Computed values

- Sn3WO6 (#11), gap: HSE06, wavelength: 193, period: 100, width: 30, height: 150: Meep, on r2SCAN with the gap of HSE06 wire grid's extinction ratio at 193 nm 41.0 dB, wire grid's transmittance at 193 nm 26 %